Computed values

Formula	Space group	System	Functional	Result
In6S7	P21/m	temperature: 900, bands: hse06, carriers: holes, doping: 19	perturbation theory (r2SCAN)	AMSET input high-frequency relative permittivity 8.8
V2NbTaLa2Ca2O12	Pc	-	r2SCAN+U	volume 12.5 Å^3/atom
TaP	I41md	-	r2SCAN meta-GGA	net magnetization 0.00 μB per atom
Hf4S	P2/c	-	r2SCAN meta-GGA	volumetric mass density 11.75 g/cm3; decomposition energy (negative if stable) 79 meV/atom; crystal binding energy relative to isolated atoms 6.36 eV atom⁻¹; density of states at the Fermi level 0.52 per eV per atom
CrZrNdB6	Pbam	-	r2SCAN meta-GGA	formation energy per atom -0.73 eV atom⁻¹
Al3LaSi3	R-3	-	HSEsol	theoretical band gap E_g 0.00 eV
GaInZnNi3	P-6m2	-	DFT (PBEsol)	volumetric mass density 8.06 g/cm3; density of states at the Fermi level 0.40 per eV per atom
BiTl	P63/mmc	-	DFT-LDA	K_0 49 GPa
TiCaO2	P-6m2	-	r2SCAN+U	volumetric mass density 4.29 g/cm3; decomposition energy (negative if stable) 210 meV/atom
tetragonal Mo5Si3	I4/mcm	(211) surface	r2SCAN meta-GGA	work function φ 4.56 eV
InNaTe2	I4/mcm	-	HSE06 hybrid DFT	theoretical direct band gap 1.53 eV
Ba2Ge	Fm-3m	temperature: 300	r2SCAN meta-GGA	lattice thermal conductivity along the c axis at 300 K (BTE, r2SCAN) 2.24 W m⁻¹ K⁻¹
Sc3AsSe	R3m	-	r2SCAN meta-GGA	majority-minus-minority spin polarisation of the current -9 %; lowest plasma frequency ω_p along any direction 2.32 eV; free-carrier plasma frequency along the direction where it is highest 2.43 eV; ρ × λ 30.4 10⁻¹⁶ Ω m²; ρλ along the best axis 28.8 10⁻¹⁶ Ω m²; resistivity scaling figure of merit ρ_0 × λ (worst axis) 34.2 10⁻¹⁶ Ω m²
Au3Cs2	Immm	-	rev-vdW-DF2	net magnetization 0.00 μB per atom
LaPd2Cd3	P6/mmm	(21-31) surface	r2SCAN meta-GGA	surface energy γ 0.95 J/m^2
Zn3Ni3Ge4	Im-3m	-	r2SCAN meta-GGA	theoretical band gap E_g 0.00 eV